Computed values

formula & symmetry & case & method & remark & result & observed \\
\hline
MnPd14Ga & P4/mmm, no. 123 & - & HSE12s & - & mean density of states in a window of roughly ±0.4 eV centred on EF 0.419 states/eV per atom; spin polarisation near the Fermi level -45.57 %; max. atomic spin moment ms 4.543 Bohr magnetons & - \\
Cu3Al & P6_3/mmc, no. 194 & (0001) facet, 8.4 Å thick & PET-OMat-S (machine-learned potential) & - & surface energy 1.4 J/m² & - \\
Cd5HgO6 & C2/m, no. 12 & (010) facet, 15.0 Å thick & hybrid DFT (HSE06) & - & mean density of states in a window of roughly ±0.2 eV centred on EF 0.086 states/eV per atom & - \\
YbNiAl & P-62m, no. 189 & (10-10) facet, 22.8 Å thick & DFT-PBEsol & - & theoretical band gap Eg 0.0 eV & - \\
TaRu3Ge2 & - & (101)-oriented slab, ca. 11 Å thick, in the ordered crystal's own setting, outermost Ru sites occupied by Pt & SCAN+rVV10 & - & mean density of states in a window of roughly ±0.2 eV centred on EF 0.411 states/eV per atom & - \\
Ba2HgSbBi & Cmc2_1, no. 36 & (100) facet, 4.9 Å thick & DFT-PBEsol & - & surface energy 0.5 J/m² & - \\
BaO & P4/nmm, no. 129 & - & mTASK & - & theoretical band gap Eg 5.5 eV & BaO (Fm-3m): band gap 4.2 eV (single crystal) \\
Au9Ag2Sn & P4/mmm, no. 123 & neutral Sn-on-Ag antisite, vs. pure elements, 24 atoms/cell & r2SCAN+SOC & doubtful & E_f 0.3 eV & - \\
MnCo3Ga2 & P4/mmm, no. 123 & - & DFT-PBEsol & - & volume per atom 11 Å³ per atom & - \\
NbRuRhAl & - & (110)-oriented slab, thickness ≈ 8 Å, Ga substituted for the outermost Al & hybrid DFT (HSE06) & - & mean density of states in a window of roughly ±0.2 eV centred on EF 0.383 states/eV per atom & - \\
Ru2CoCuAl2 & P4/mmm, no. 123 & (101) facet, 8.3 Å thick & hybrid DFT (HSE06) & doubtful: it includes the strain energy of another functional's geometry & surface energy 2.4 J/m² & - \\
CdBiS2Cl & C2/m, no. 12 & (110) facet, 11.3 Å thick & hybrid DFT (HSE06) & - & mean nearest-neighbour (NN) spacing 2.561 angstrom; z_max − z_min of the slab's atomic positions 10.53 angstrom; shortest interatomic contact 2.521 angstrom & - \\